{"compound": "the gas-phase reaction Ir(iPr-amd)(C2H4)2 + NH3 → Ir(NH2)(C2H4)2 + HiPr-amd", "system": "iPr-amd: N,N'-diisopropylacetamidinato", "method": "CCSD(T)//PBE0-D3(BJ)", "remark": "not checked against measurements", "ΔrH(298 K) [kJ/mol]": 150.0}
{"compound": "the gas-phase insertion NbCl5 + SiCl2 → Nb(SiCl3)Cl4", "method": "PW6B95-D3(BJ)//ωB97X-D3(BJ)", "remark": "the same calculation in ωB97M-V missed its lab check on transition metals' reaction enthalpies", "reaction enthalpy ΔH_r (298 K) [kJ/mol]": -139.2}
{"compound": "gas-phase reaction CH3NC(CH3)NCO → CH3C(N)NCO + CH3", "method": "ωB97M(2)//PBE0-D3(BJ)", "remark": "not checked against measurements", "heat of reaction, ΔH, at 298 K [kJ/mol]": 339.3}
{"compound": "gas-phase reaction Ag(OEt) → AgH + MeCHO", "method": "ωB97M(2)//PBE0-D3(BJ)", "remark": "not checked against measurements", "ΔrH(298 K) [kJ/mol]": 25.6}
{"compound": "gas-phase reaction TeH(nPr) → Te + C3H8", "method": "PBE0-D3(BJ)", "remark": "not checked against measurements; spin-orbit coupling is treated only roughly", "ΔrH(298 K) [kJ/mol]": 76.6, "ΔS_rxn at 298 K and 1 bar [J/(mol K)]": 109}
{"compound": "gas-phase reaction Lu(OtBu)3 → Lu(OH)(OtBu)2 + Me2C=CH2", "method": "PBE0-D3(BJ)", "remark": "not checked against measurements", "ΔrH(298 K) [kJ/mol]": 71.4, "ΔS_rxn at 298 K and 1 bar [J/(mol K)]": 176}
{"compound": "gas-phase reaction Ir(iPr-amd)(CO)2 + NH3 → Ir(NH2)(CO)2 + HiPr-amd", "system": "iPr-amd: N,N'-diisopropylacetamidinato", "method": "PBE0-D3(BJ)", "remark": "not checked against measurements", "ΔrH(298 K) [kJ/mol]": 128.3, "ΔS_rxn at 298 K and 1 bar [J/(mol K)]": 35}
{"compound": "homogeneous gas-phase protolytic reaction between Zn(C2H5)2 and HI producing Zn(C2H5)I and C2H6", "method": "ωB97M-V//ωB97X-D3(BJ)", "reaction enthalpy ΔH_r (298 K) [kJ/mol]": -187.5, "reaction Gibbs energy Δ_rG at 100 °C and 1 bar [kJ/mol]": -185.9, "reaction Gibbs energy Δ_rG at 200 °C and 1 bar [kJ/mol]": -185.4, "reaction Gibbs energy Δ_rG at 300 °C and 1 bar [kJ/mol]": -184.8, "reaction Gibbs energy Δ_rG at 400 °C and 1 bar [kJ/mol]": -184.0}
{"compound": "gas-phase reaction cyclo[CHCHCHCHCHCHCHCH] → cyclo[CCHCHCHCHCHCHCH] + H", "method": "rev-vdW-DF2//PBE0-D3(BJ)", "heat of reaction, ΔH, at 298 K [kJ/mol]": 379.4}
{"compound": "the gas-phase ligand exchange SiHCl3 + AlI3 → SiCl3I + AlHI2", "method": "r2SCAN-D4//ωB97X-D3(BJ)", "remark": "not checked against measurements", "reaction enthalpy ΔH_r (298 K) [kJ/mol]": 71.6}
{"compound": "gas-phase H2 activation by IrH(CO)3 through oxidative addition to yield IrH3(CO)3", "method": "CCSD(T)//ωB97X-D3(BJ)", "remark": "the same calculation in ωB97M-V missed its lab check on transition metals' reaction enthalpies", "reaction enthalpy ΔH_r (298 K) [kJ/mol]": -86.8}
{"compound": "gas-phase reaction HCl + cyclo[OSiH2OSiH2] → HOSiH2OSiH2Cl", "system": "second reactant: a molecular model of a siloxane ring of two Si; surface modeled: silica", "method": "ωB97M-V//ωB97X-D3(BJ)", "remark": "not checked against measurements", "reaction enthalpy ΔH_r (298 K) [kJ/mol]": -118.7, "reaction Gibbs energy Δ_rG at 100 °C and 1 bar [kJ/mol]": -81.6, "reaction Gibbs energy Δ_rG at 200 °C and 1 bar [kJ/mol]": -70.7, "reaction Gibbs energy Δ_rG at 300 °C and 1 bar [kJ/mol]": -59.7, "reaction Gibbs energy Δ_rG at 400 °C and 1 bar [kJ/mol]": -48.8}